Calculated properties

formula	symmetry	case	method	remark	result	experimental value
(112̄0) Al₂Co surface	P3̄m1	4.1 Å film	GGA-PBEsol	-	surface energy 1.77 J/m2	-
(112̄0) NiPt surface	P6̄m2	9.5 Å film	GGA-PBE	-	mean distance to the nearest neighbour 2.528 Å; distance between the film's outermost nuclei 8.027 Å; shortest distance between two atoms 2.446 Å	-
(112̄0) BiSb₃ surface	R3m	8.8 Å film	PBE+D3	doubtful: the gap is so narrow that the bands may be crossed or inverted	computed band gap 0.14 eV	-
TaNbC2	Pmm2	P substituting for C (next to 2 Nb and 4 Ta), 1 in 16	GGA-PBE	doubtful: it includes the strain energy of another functional's geometry	substitution energy -0.34 eV	-
BiGa	P4/nmm	-	LDA	-	volume 25.8 Å³/atom	-
Ru2WN3	P3m1	neutral W vacancy (site 2 of 2), 48-atom cell	GGA-PBEsol	-	mean outward shift of the defect site's first shell of neighbours -0.087 Å; largest shift of a host atom 0.128 Å	-
(100) ordered W₀.₅Mo₀.₅N surface	Imm2	4.3 Å film	LDA	-	work function 4.25 eV	-
AlGa₅Sb₆	P3m1	neutral vacant Sb site (site 4 of 6), 36-atom cell	GGA-PBE	-	mean outward shift of the defect site's first shell of neighbours -0.097 Å; largest shift of a host atom 0.931 Å	-
ordered Hf₀.₅Ti₀.₅IrSi₂	Pm	Co dopant on an Ir site (site 1 of 2), 1 in 8	r²SCAN	doubtful: it includes the strain energy of another functional's geometry	substitution energy 1.05 eV	-
AlGaLaO₆Sc	R3	-	MACE-MPA-0 (machine-learned potential)	-	elastic constant C44 73.88 GPa; highest zone-centre vibration of the computed cell 683.4 cm⁻¹; energy of mixing from LaAl2GaO6 and LaSc2GaO6 in the R3 structure -38.58 meV/atom; Poisson's ratio (Hill average) 0.286; longitudinal speed of sound in a polycrystal 7.099 km/s; transverse speed of sound in a polycrystal 3.885 km/s	-
ordered TlGaS₀.₅Se₁.₅	P3m1	P dopant on a Se site (site 2 of 3), 16.7% P	vdW-DF-C09	doubtful	net spin moment of the cell 0.224 μB; largest spin moment on one atom 0.099 μB	-
AuSb2	Pa-3	(001) surface, 13.3 Å film	MACE-MPA-0 (machine-learned potential)	-	surface energy 0.34 J/m2	-
Mg10InAs	Amm2	neutral Mg vacancy (site 3 of 7), 36-atom cell, from the pure elements	MACE-MPA-0 (machine-learned potential)	-	formation energy 0.42 eV	-
(101̄0) Cu₅W surface	P6₃22	11.7 Å film	revPBE	-	work function 3.85 eV	-
(110) CsCl-type IK surface	-	12.3 Å film	PBE+D4	doubtful: it includes the strain energy of another functional's geometry	surface energy 0.19 J/m2	IK (Fm-3m): surface energy 0.139 J/m² ((001) face, extrapolated to 0 K, cleavage or contact angle)
molysite (Cl₃Fe)	R3̄	two-dimensional crystal, 1 layer	rev-vdW-DF2	not the ground state	largest spin moment on one atom 3.842 μB	-
GeNi₂	P6₃/mmc	-	GGA-PBEsol	-	density of states within about 0.2 eV of the Fermi level 0.595 states/eV per atom	-
CuPSr	P6₃/mmc	-	GGA-PBEsol	-	density of states within about 0.4 eV of the Fermi level 0.153 states/eV per atom	-
ordered Hf₀.₂₅Ti₀.₅Zr₀.₂₅O₂	P422	-	GGA-PBEsol	doubtful: the cell and its end members may not have kept one structure	energy of mixing from Hf3ZrO8 and Ti3ZrO8 in the P-42m structure -44.14 meV/atom	-
ordered PtS₀.₅Te₀.₅	R3m	two-dimensional crystal, 3 layers	optB88-vdW	doubtful	work function 4.65 eV	-
rhombohedral Sb	R3̄m	neutral H in an interstitial position, 32-atom cell, from the pure elements	GGA-PBEsol	-	formation energy 0.97 eV	-
MoN	P6₃/mmc	Sb dopant on a Mo site (site 2 of 2), 1 in 16	LDA	-	lattice constant a 2.835 Å; lattice constant c 11.43 Å; mean distance from the doped site to its 6 nearest neighbours 2.360 Å; change in volume per atom 2.650 %	-
(0001) omega-phase Zr surface	-	5.2 Å film	PET-MAD-S 1.6 (machine-learned potential)	-	surface energy 2.34 J/m2	Zr (α (hcp), P63/mmc): mean surface energy 1.9 J/m²
ordered Hf₀.₇₅Zr₀.₂₅O₂	Pmm2	-	r²SCAN	-	lattice constant a 3.583 Å; lattice constant b 7.165 Å; lattice constant c 5.209 Å	-